Calculated properties

Formula, Symmetry, Theory, Bulk elastic modulus [GPa]
Fe8Co2Ge, C2/m, r2SCAN meta-GGA, 169